Calculated properties

crystal & symmetry & theory & remark & formation energy [eV/atom] \\
\hline
YV2O6 & C2 & PBE+U & - & -2.90 \\
GeSi$_2$N$_4$ & Pm & PET-OMat-S (machine-learned potential) & - & -0.78 \\
Al2NP & P-6m2 & PET-MAD-S 1.6 (machine-learned potential) & doubtful: it includes the strain energy of another functional's geometry & 0.08 \\
ordered Mg$_{0.6}$Zn$_{0.4}$O & Immm & GGA-PBE & - & -2.12 \\
Ba$_2$FeTaO$_6$ & Fm$\bar{3}$m & TPSS & doubtful: it includes the strain energy of another functional's geometry & -2.53 \\
ordered W$_{0.5}$Mo$_{0.5}$O$_3$ & Pmm2 & AM05 & doubtful: it includes the strain energy of another functional's geometry & -1.98 \\
ordered WS$_{1.25}$Te$_{0.75}$ & Pm & SevenNet-0+D3(BJ) (machine-learned potential) & - & -0.65 \\
CdNi$_2$Si & P6$_3$/mmc & vdW-DF-cx & doubtful: it includes the strain energy of another functional's geometry & -0.26 \\
PbMgSSe & P4/mmm & r²SCAN & - & -0.94 \\
ordered In$_{0.5}$Ga$_{0.5}$Se & I4cm & LDA & doubtful: it includes the strain energy of another functional's geometry & -0.47 \\
Tl4HfSnF12 & P-3m1 & r2SCAN+rVV10 & - & -2.84 \\
ordered Mg$_{0.25}$Hg$_{0.25}$Zn$_{0.5}$ & Fm$\bar{3}$m & PET-OMat-S (machine-learned potential) & - & 0.06 \\
Sr$_2$PbNbO$_6$ & P4/mmm & GGA-PBEsol & - & -2.36 \\
GaBAs2 & P-4m2 & r²SCAN & - & -0.09 \\
Sr$_2$PtTeO$_6$ & I4/m & GGA-PBEsol & - & -1.73 \\
IrCoNiSi6 & Imm2 & SevenNet-l3i5 (machine-learned potential) & - & -0.46 \\